According to DFT-PBEsol, a neutral O interstitial in Hf5CN4 (R-3m) (30-atom cell) has a density of electronic states g(E) within roughly 0.4 eV on either side of the Fermi level of 0.225 states/eV per atom. According to revTPSS, a neutral Hf vacancy in HfSTe (P3m1) (27-atom cell) has a density of electronic states g(E) within roughly 0.4 eV on either side of the Fermi level of 0.269 states/eV per atom. According to DFT-PBEsol, a neutral Ga monovacancy (VGa) (4-fold site) in PtZnGa2Al2 (R3m) (supercell of 24 atoms) has a density of electronic states g(E) within roughly 0.4 eV on either side of the Fermi level of 0.367 states/eV per atom. According to AM05, Ti3Co3SiGe2 (P-6) has a density of electronic states g(E) within roughly 0.4 eV on either side of the Fermi level of 0.752 states/eV per atom. At the DFT (r2SCAN) level, a neutral O vacancy in ZrSiO (P4/nmm) (24-atom cell) shows a density of electronic states g(E) within roughly 0.4 eV on either side of the Fermi level of 0.213 states/eV per atom. According to DFT (r2SCAN), Pt substituting for Ni in PdNiGeSi (Pmc21) (1 in 8) has a density of electronic states g(E) within roughly 0.4 eV on either side of the Fermi level of 0.270 states/eV per atom. At the DFT-PBEsol level, a Ga dopant on a Sn site (GaSn) in zinc-blende SnGe (1 out of 16) (remark: doubtful) shows a density of electronic states g(E) within roughly 0.4 eV on either side of the Fermi level of 0.117 states/eV per atom. According to DFT-PBEsol, LaSb2 (lanthanum diantimonide) (Cmce) (remark: doubtful) has a density of electronic states g(E) within roughly 0.4 eV on either side of the Fermi level of 0.398 states/eV per atom. According to DFT-PBEsol, a Zr dopant on a Hf site (ZrHf) in TiHfCN (P4/mmm) (+0.5% biaxial strain in the (001) plane (indexed on the ordered cell), 12.5% Zr doping) has a density of electronic states g(E) within roughly 0.4 eV on either side of the Fermi level of 0.287 states/eV per atom. At the DFT (r2SCAN) level, a neutral W monovacancy (VW) (next to 1 Mo and 7 W) in W6Mo (C2/m) (supercell of 28 atoms) shows a density of electronic states g(E) within roughly 0.4 eV on either side of the Fermi level of 0.456 states/eV per atom. According to DFT-PBE, TaIrCo2 (P4/mmm) has a density of electronic states g(E) within roughly 0.4 eV on either side of the Fermi level of 0.888 states/eV per atom. According to DFT-PBEsol, an Au dopant on an Ag site (AuAg) (site 3 of 3) in Ag3Cu3Sn2 (Pm) (1 out of 12) has a density of electronic states g(E) within roughly 0.4 eV on either side of the Fermi level of 0.246 states/eV per atom. According to DFT-PBEsol, a Sc dopant on an Y site (ScY) in C15 YIr2 (Fd-3m) (1 out of 8) has a density of electronic states g(E) within roughly 0.4 eV on either side of the Fermi level of 0.764 states/eV per atom. At the DFT-PBEsol level, a neutral V vacancy (site 1 of 2) in HfTiV2O8 (Cmm2) (24-atom cell) shows a density of electronic states g(E) within roughly 0.4 eV on either side of the Fermi level of 0.344 states/eV per atom and a net spin magnetic moment per cell of 0.018 μB. At the WC level, Ni2Pd2Pt2Si3 (Amm2) shows a density of electronic states g(E) within roughly 0.4 eV on either side of the Fermi level of 0.257 states/eV per atom. According to PBE+D3, As substituting for Sn in GeSiCSn (P3m1) (1 in 9) has a density of electronic states g(E) within roughly 0.4 eV on either side of the Fermi level of 0.120 states/eV per atom. According to DFT (LDA), a neutral Te-on-Ga antisite in Ge2SbGaTe5 (P3m1) (36-atom cell) has a density of electronic states g(E) within roughly 0.4 eV on either side of the Fermi level of 0.301 states/eV per atom. According to DFT-PBEsol, L12 LaPb3 (Pm-3m) has a density of electronic states g(E) within roughly 0.4 eV on either side of the Fermi level of 0.569 states/eV per atom. At the rev-vdW-DF2 level, NbMoS2Se2 (P-6m2) (remark: doubtful) shows a density of electronic states g(E) within roughly 0.4 eV on either side of the Fermi level of 0.434 states/eV per atom. According to DFT-PBEsol, a Zn dopant on an Al site (ZnAl) in B20 PtAl (1 out of 16) (remark: doubtful) has a density of electronic states g(E) within roughly 0.4 eV on either side of the Fermi level of 0.237 states/eV per atom. According to MS2, a Fe dopant on a Ni site (FeNi) (site 1 of 3) in RuNi6Al7 (P4/mmm) (16.7% Fe-doped) has a density of electronic states g(E) within roughly 0.4 eV on either side of the Fermi level of 0.432 states/eV per atom. According to DFT (r2SCAN), a Si dopant on an Al site (SiAl) (10-fold site) in RuCuAl4 (R-3m) (1 out of 16) has a density of electronic states g(E) within roughly 0.4 eV on either side of the Fermi level of 0.363 states/eV per atom. According to DFT-PBEsol, NbZrTi2Si4 (Pm) has a density of electronic states g(E) within roughly 0.4 eV on either side of the Fermi level of 0.433 states/eV per atom. According to DFT-PBE, a neutral Se monovacancy (v_Se) (next to 3 Ta) in VTaSe4 (P-6m2) (supercell of 24 atoms) has a density of electronic states g(E) within roughly 0.4 eV on either side of the Fermi level of 0.387 states/eV per atom, a spin polarisation in the vicinity of the Fermi level of -20.13 %, a net spin magnetic moment per cell of 3.667 μB and a maximum local spin moment of 0.976 μB.